Calculated properties

With LAK, we obtain for Mg3HfTiMnN6 [C2] (remark: doubtful) a CBM effective mass of 0.52 m_0. With HSE06+D3(BJ), we obtain for a nanosheet of W2Mo3S6Se4 [Cm] (2-layer) a CBM effective mass of 0.41 m_0.